tetragonal Bi8O8Te3S (P4/mmm) | MACE-MPA-0 (machine-learned potential) | atomic volume 19.9 Å^3/atom